Calculated properties

Formula & Space group & System & Method & Result \\
\hline
AlPd₆Hf & P4/mmm & Zr(Hf), 1 in 4 & HISS & near-Fermi-level density of states (DOS, window half-width ≈ 0.4 eV) 0.183 states/eV per atom \\
BaCrS3 & P63/mmc & - & optB86b-vdW+SOC & near-Fermi-level density of states (DOS, window half-width ≈ 0.4 eV) 0.616 states/eV per atom; highest spin magnetic moment among all atomic sites 1.805 μ_B; maximum absolute m_orb over all atomic sites 0.031 μ_B \\
Ni₁₆Cu₂Al₂₇ & R3m & far pair & HSE06 hybrid DFT & near-Fermi-level density of states (DOS, window half-width ≈ 0.4 eV) 0.201 states/eV per atom \\
ScPt2Zn3 & P6/mmm & neutral Sc vacancy, 36-atom cell & r2SCAN meta-GGA & near-Fermi-level density of states (DOS, window half-width ≈ 0.4 eV) 0.448 states/eV per atom \\
Cu₄Ni₃CoMo₂Nb₆ & Fmm2 & - & r2SCAN meta-GGA & near-Fermi-level density of states (DOS, window half-width ≈ 0.4 eV) 0.859 states/eV per atom; degree of spin polarisation around EF 0.32 %; highest spin magnetic moment among all atomic sites 1.449 μ_B \\
Ta₂TiSi₂ & P4/mbm & Sb(Si), 1 in 12 & v2-sregTM & near-Fermi-level density of states (DOS, window half-width ≈ 0.4 eV) 0.433 states/eV per atom \\
Cu₃IrMg₄ & P4/mmm & - & BLYP & near-Fermi-level density of states (DOS, window half-width ≈ 0.4 eV) 0.370 states/eV per atom \\
TaMoS4 & P1 & neutral S vacancy (site 4 of 4), 36-atom cell & rVV10 & near-Fermi-level density of states (DOS, window half-width ≈ 0.4 eV) 0.427 states/eV per atom \\
Ge₄C & P1̄ & Ga(Ge) (site 1 of 4), 1 in 24 & DFT (PBEsol) & near-Fermi-level density of states (DOS, window half-width ≈ 0.4 eV) 0.103 states/eV per atom \\
Ga₂Zr₂Hf & P4/mbm & Sn(Ga), 1 in 12 & r²SCAN+SOC & near-Fermi-level density of states (DOS, window half-width ≈ 0.4 eV) 0.934 states/eV per atom \\
Al₂WV₃C₂ & P3m1 & Va(W)[0], 32-atom cell & r2SCAN meta-GGA & near-Fermi-level density of states (DOS, window half-width ≈ 0.4 eV) 0.500 states/eV per atom \\
L10 CuNi & - & - & r2SCAN meta-GGA & near-Fermi-level density of states (DOS, window half-width ≈ 0.4 eV) 1.422 states/eV per atom \\